Simulation summary

harmonic transition-state theory on rev-vdW-DF2 gives N2H4* + Cl* -> NH2NH* + HCl* on Rh (111) (remark: this method missed its lab check on barriers) a lg(k_f/s⁻¹) at 200 °C, site-normalised, unit coverages of -1.4, a lg(k_f/s⁻¹) at 300 °C, site-normalised, unit coverages of 1.1, a lg(k_f/s⁻¹) at 400 °C, site-normalised, unit coverages of 2.9 and a log10 of the reverse rate constant in s⁻¹ at 300 °C, per site at unit coverages of 8.6.
CCSD(T)//ωB97X-D3(BJ) predicts that dissociative electron ionisation of an isolated Zr(NH2)3 molecule into Zr(NH2)2⁺, neutral NH2 and 2 outgoing electrons (remark: not checked against measurements) has a thermochemical threshold at 0 K of 10.57 eV.